Calculated properties

At the r2SCAN level, Zr$_4$CuAs (101) (P4/mcc) (4.1 Å thin film) shows an average distance from each atom to its closest neighbor of 2.710 angstrom, a slab thickness d between the centres of the outermost atoms of 2.891 angstrom and a separation of the closest pair of atoms of 2.550 angstrom.